Simulation summary

CCSD(T)//ωB97X-D3(BJ) run on the gas-phase dissociative ionization e⁻ + InMe(OSiMe3) → In(OSiMe3) + CH3⁺ + 2 e⁻ (remark: not checked against measurements) finished: thermochemical threshold energy at 0 K = 10.30 eV